transition-state theory on rev-vdW-DF2//r2SCAN+rVV10 gives the reaction Mo(CO)6 → Mo(CO)5* + CO* at a full inhibitor layer of butyltrihydroxysilane (bound by Si(nBu)(OH)3 → SiC4H11O3* + ½ H2; 5.6 per nm²) on bare TiN(100) surface (at a gas pressure of 10 Pa, in a 1.78 nm² simulation cell) (remark: not checked against measurements; a structure isn't fully relaxed; a surface atom is drawn up, over an unknown barrier; from a constrained structure, not a true saddle; its electronic state is in doubt; with estimated vibrations) a log10 of the first-order rate constant for reaction of the adsorbed species, in s⁻¹, at 250 °C of -86.1. transition-state theory on HSE06-D3(BJ)//r2SCAN+rVV10 gives the reaction HfCl4 → HfCl3* + Cl* at a full inhibitor layer of pinacolborane (bound by HBpin + H* → BC6H12O2* + H2; 3.3 per nm²) on a-HfO2 slab with 6.7 surface OH per nm² (at a gas pressure of 10 Pa, in a 1.19 nm² simulation cell) (remark: not checked against measurements; from a constrained structure, not a true saddle; one patch of a glass that a learned potential made; the top may be a constrained point on the way into the layer; with estimated vibrations) a log10 of the first-order rate constant for reaction of the adsorbed species, in s⁻¹, at 250 °C of -20.5. transition-state theory on HSE06-D3(BJ)//r2SCAN+rVV10 gives the reaction CoCp(CO)2 → Co(C5H5)(CO)* + CO (CoCp(CO)2 = dicarbonyl(cyclopentadienyl)cobalt) at a full inhibitor layer of bis(dimethylamino)dimethylsilane (bound by SiMe2(NMe2)2 + H* → SiC4H12N* + C2H7N; 2.1 per nm²), less one molecule per cell, on amorphous SiO2 with 4.1 OH per nm² (1.45 nm² cell, gas at 10 Pa) (remark: not checked against measurements; one patch of a glass that a learned potential made; the reference layer relaxed to a lower form; the slab has a lower form; with estimated vibrations) a log10 of the first-order rate constant for reaction of the adsorbed species, in s⁻¹, at 250 °C of -5.5. transition-state theory on optB88-vdW//r2SCAN+rVV10 gives the reaction CCTBA → C12H9Co2O6* + H* (by C-H scission; CCTBA = dicobalt hexacarbonyl tert-butylacetylene) at a full inhibitor layer of butanethiol (bound by BuSH → C4H9S* + ½ H2; 5.7 per nm²) on bare Ru(0001) surface (at a gas pressure of 10 Pa, in a 1.57 nm² simulation cell) (remark: not checked against measurements; a surface atom is drawn up, over an unknown barrier; from a constrained structure, not a true saddle; with estimated vibrations) a log10 of the first-order rate constant for reaction of the adsorbed species, in s⁻¹, at 250 °C of -49.4.